Compound  Symmetry  Case  Theory  Remark  Result
(010) PtGe2 surface  #58  slab thickness = 9.3 Å  LDA  -  average DOS within approximately ±0.2 eV of the Fermi level 0.619 states/eV per atom
(010) Ca2SnGe surface  #38  slab thickness = 9.3 Å  PBEsol  -  average DOS within approximately ±0.2 eV of the Fermi level 0.663 states/eV per atom
(110) TiNb surface  #141  slab thickness = 4.6 Å  PBE  -  average DOS within approximately ±0.2 eV of the Fermi level 1.355 states/eV per atom
(11-20) TaInS2 surface  #187  slab thickness = 8.2 Å  PBE  -  average DOS within approximately ±0.2 eV of the Fermi level 0.546 states/eV per atom
VNi2  -  (001) surface slab, film thickness ~8 Å  LDA  -  average DOS within approximately ±0.2 eV of the Fermi level 1.415 states/eV per atom
(10-11) hcp Rh surface  -  slab thickness = 10.3 Å  PBE  -  average DOS within approximately ±0.2 eV of the Fermi level 1.715 states/eV per atom
(111) α-Fe surface  -  slab thickness = 4.8 Å  PBEsol  doubtful  average DOS within approximately ±0.2 eV of the Fermi level 1.184 states/eV per atom; spin polarization around the Fermi energy -30.56 %
(110) CoCuAl2 surface  #123  slab thickness = 12.2 Å  LDA  -  average DOS within approximately ±0.2 eV of the Fermi level 0.583 states/eV per atom; largest single-site spin moment (m_max) 0.008 Bohr magnetons
(100) bct In surface  -  slab thickness = 7.7 Å  PBEsol  doubtful  average DOS within approximately ±0.2 eV of the Fermi level 0.435 states/eV per atom
NiAs  -  (11-20) surface slab, film thickness ~7 Å  PBEsol  -  average DOS within approximately ±0.2 eV of the Fermi level 0.630 states/eV per atom
C40 TaSi2  P6422  (0001) surface, 4.4 Å film  PBEsol  -  average DOS within approximately ±0.2 eV of the Fermi level 0.617 states/eV per atom
VB2  -  (11-20) surface slab, thickness ≈ 8 Å, Ta substituted for the outermost V  r2SCAN  -  average DOS within approximately ±0.2 eV of the Fermi level 0.235 states/eV per atom